Calculated properties

Compound, Case, Functional, Remark, Ground-state Bader charge of Sn [e], "Final-state partial charge on Sn from Bader analysis, including the charge of the core hole [e]", "ΔN_Bader of the adsorbate (core-hole state minus ground state, overestimates charge transfer)"
bare NiAl(110) surface, "Sn atom (bonded to Ni of the surface) of intact adsorbed SnCl4, at a coverage of 1.08/nm²", r²SCAN on r²SCAN+rVV10 geometries, "partly dissociated, with a bond stretched by over 18%; at best metastable, as a reacted form is lower", 0.98, 0.94, 0.93